DFT results

| compound | space group | system | method | remark | equilibrium activation energy of diffusion by Ru vacancies, from its most stable site (Ru-rich) [eV] | equilibrium activation energy of diffusion by Si vacancies, from its most stable site (Ru-rich) [eV] | equilibrium activation energy of diffusion by Ru vacancies, from its most stable site (Si-rich) [eV] | equilibrium activation energy of diffusion by Si vacancies, from its most stable site (Si-rich) [eV] |
|---|---|---|---|---|---|---|---|---|
| RuSi | Pm-3m | dissolved Ca, rich limits set by the pure elements or spontaneous vacancies, ignoring other compounds | optB86b-vdW on r²SCAN geometries | the same calculation in r2SCAN missed its lab check; may not be converged with the cell's size; this route is in doubt | 6.91 | 2.47 | 5.10 | 3.07 |